Calculated properties

Within r²SCAN on HSE06 geometries, the point defect Li_Al in AlN (charge 0, spin 1, about Cs symmetry, nucleus: Al with 4 N at 1.87 to 1.91 Å, 1.89 Å from the atom with the most spin, mean of 2 alike) is found to have an aluminum-27 nuclear quadrupole coupling eQV_zz/h of 4.93 MHz and an atomic spin population (Voronoi partitioning) of -0.004 electrons.

Within PBEsol on HSE06 geometries, Cr on Al's site in alpha-Al2O3 (R-3c) (charge -2, spin 5/2, about C3 symmetry, nucleus: Al with 6 O at 1.78 to 2.02 Å, 3.01 Å from the atom with the most spin, mean of 3 alike) is found to have an aluminum-27 nuclear quadrupole coupling eQV_zz/h of -5.78 MHz and an atomic spin population (Voronoi partitioning) of 0.011 electrons.